gas-phase reaction SiMe3Cl + HF → SiMe2FCl + CH4 by transition-state theory on ωB97M(2)//PBE0-D3(BJ) (remark: not checked against measurements; the barrier from the reactants' complex may be much higher) => common logarithm of the pseudo-unimolecular rate constant in s⁻¹ at 200 °C with the co-reactant at 100 Pa -13.0, common logarithm of the pseudo-unimolecular rate constant in s⁻¹ at 300 °C with the co-reactant at 100 Pa -10.3, common logarithm of the pseudo-unimolecular rate constant in s⁻¹ at 400 °C with the co-reactant at 100 Pa -8.4
polar Pca2₁ phase of ZrO$_{2}$ with 6.25 cat.% Sc and compensating vacancies on 1.56% of O sites, (001) thin film, in-plane biaxial strain -2%, one Zr$_{30}$Sc$_{2}$O$_{63}$ quasirandom supercell, homogeneous ferroelectric switching along the polar/spacer layer-exchange path by r²SCAN+rVV10 => mean distance moved by the anions relative to the cations 0.563 Å, path-averaged Z* per anion -2.05 e